crystal	system	method	remark	ν̃_harm [cm^-1]
Mo(110) with no preadsorbed species	gain peak (mostly the umbrella of CH3 bonded to two Mo and Pt) in the infrared difference spectrum (after less before, reacting groups only, field normal to the surface, 20 cm-1 line width) of the step Pt(MeCp)Me3 → Pt(MeCp)Me2* + Me*, in-plane cell area of 1.1 nm²	r2SCAN+rVV10	such values missed their lab check in r2SCAN+rVV10; other bonds also changed, which the equation doesn't show; the product may have lower forms	1184